Simulation summary

HSE06@PBE run on rutile GeO2 (space group P42/mnm), (001) surface, 8.7 Å film finished: electron affinity (EA) = 6.4 eV
r2SCAN meta-GGA run on B2 MgAu (space group Pm-3m, no. 221), neutral vacant Mg site (Va_Mg), 32-atom simulation cell (remark: doubtful) finished: D(E) averaged from about 0.4 eV below to about 0.4 eV above EF = 0.285 states/eV per atom
rev-vdW-DF2 run on InBTeF4 (space group F-43m, no. 216) finished: D(E) averaged from about 0.4 eV below to about 0.4 eV above EF = 0.180 states/eV per atom
DFT-LDA run on In3GaTe2Se2 (space group Cm, no. 8), two-dimensional crystal, layer number N = 1 finished: computed lowest direct band-gap energy E_dir = 1.330 eV